## pristine (001) facet of m-HfO2, surface O atom (bonded to 2 Hf, and to Mo of the adsorbate; 0.5 Å above the adsorbate-free surface's top heavy atom) beside reacted MoF6 (split into F4Mo (on Hf and O) and 2 × F (on Hf)), θ = 0.95 nm⁻²
r2SCAN+rVV10 results
remark: the surface is metastable, as it has a lower form; other products may be lower
O-Hf bond length (min): 2.29 Å
maximum O–Hf bond length: 2.38 Å
O–Mo(ads) bond length: 1.77 Å